DFT results

Cu2 Sb1 Te4 Y1 in P2/m
functional: DFT (PBEsol)
atomic volume: 27 Å^3/atom